Computed values

| Compound | Space group | System | Theory | Remark | Energy of substitution [eV] |
|---|---|---|---|---|---|
| Ti3PtC2 | P63/mmc | N substituting for C, 1 in 16 | HSE06 | - | -1.83 |
| ordered GeS0.375Se0.625 | #6 | point defect Sb_S (site 2 of 3), 1 in 6 | LDA | doubtful: it includes the strain energy of another functional's geometry | 1.28 |
| AuTeH | #2 | point defect I_Te, 1 in 12 | HSE06+D3(BJ) | doubtful: it includes the strain energy of another functional's geometry | 0.12 |
| In6Ga2As5Sb3 | #6 | point defect Te_As (site 3 of 5), 1 in 10 | r²SCAN | - | 0.34 |
| chalcopyrite silver aluminum selenide | - | point defect Sc_Al, 1 in 10 | LDA | doubtful: it includes the strain energy of another functional's geometry | -1.30 |
| IrCuIn4 | Fmmm | Ag substituting for Cu, 1 in 4 | r²SCAN | doubtful: it includes the strain energy of another functional's geometry | 0.01 |
| MgHf2C | R-3m | N substituting for C, 1 in 13 | r²SCAN | - | -1.50 |
| CaSb2 (calcium diantimonide) | #70 | point defect Bi_Sb (next to 4 Ca and 8 Sb), 1 in 16 | OFR2 | doubtful: it includes the strain energy of another functional's geometry | 0.10 |